Calculated properties

isotropic Eliashberg theory in PBEsol gives the Cu-Tl-In compound CuTlIn (#216) an isotropic Migdal–Eliashberg critical temperature of 0.2 K.
r2SCAN predicts that the sodium thallium antimonide Na₃Tl₅Sb (#193) has a mass density of 7.97 g/cm³, an energy above the lowest-energy combination of other phases of 118 meV/atom, a cohesive energy per atom of 1.94 eV per atom and an electronic DOS g(EF) of 0.36 per eV per atom.
r²SCAN+rVV10 predicts that TlGeCl₃ (#11) has a formation energy of -1.1 eV per atom.
HSE06 gives Cs2ThCl6 (Fm-3m) a theoretical band gap Eg of 6.4 eV.
r²SCAN+rVV10 predicts that the lanthanum tin iodide LaSnI₅ (#63) (remark: or more) has a largest principal value of the conduction-band effective mass tensor of 50 m₀.
r²SCAN+rVV10 predicts that Ag2PdBr6 (R-3) has a volume of 26 Å³ per atom.
r2SCAN gives ThLuAsS (#160) a ρ(300 K) of 42 μΩ cm.
r²SCAN, of the electrons alone, at long wavelengths gives the sodium strontium tantalum oxide NaSr₃TaO₆ (#167) a n of 1.906 and a birefringence magnitude of 0.038.
r²SCAN+rVV10, from the elastic constants gives cubic SnCsBr₃ a compressional wave speed in the polycrystal of 2.99 km/s, a transverse elastic wave velocity vt of the polycrystalline material of 1.59 km/s and a Debye temperature (TD) derived from the elastic tensor of 149 K.
r2SCAN predicts that CaAu2 (Fd-3m) has a mass density of 11.32 g/cm³, a cohesive energy per atom of 3.63 eV per atom and an electronic DOS g(EF) of 0.548 per eV per atom.
r2SCAN predicts that the titanium tungsten boride TiWB₄ (#191) has a volume of 9 Å³ per atom.
r²SCAN+rVV10, for the best-conducting or the mean polarisation predicts that PdTeSe (P3m1) has a lowest plasmon excitation energy (polarization-averaged or polarized along the best-conducting direction) of 19.76 eV.
r2SCAN gives the lithium gallium oxide LiGaO₂ (#122) an εs of 7. In experiments on LiGaO2 (Pna21), the static permittivity is 8.5 (for longitudinal-wave transducer element).
r2SCAN predicts that WSBr₄ (#79) has a r2SCAN-calculated ε_inf of 4.49.
r²SCAN+rVV10 gives the lithium strontium fluoride LiSrF₃ (#221) a highest Γ-point phonon frequency without LO–TO splitting of 508 1/cm, a relative contribution of the strongest band to the total infrared intensity of 49 %, a maximum IR mode intensity of 633 km/mol per formula unit and a total IR intensity per unit volume of 23.50 km/mol per Å³.
HSE06 predicts that ZnCs₄SbCl₃ (#31) has a theoretical minimum vertical gap between the valence and conduction bands of 1.18 eV, a theoretical Eg^SOC of 1.13 eV, a mass density of 3.63 g/cm³ and an energy above the lowest-energy combination of other phases of 38 meV/atom.